At the PBE+D3(BJ) level, SnPtS4 (P2/m) shows a lattice constant a of 5.300 Å, a lattice constant b of 3.628 Å, a lattice constant c of 6.251 Å, a density of 6.107 g/cm³, a mean distance to the nearest neighbour of 2.428 Å and a β of the conventional cell of 90.78 °.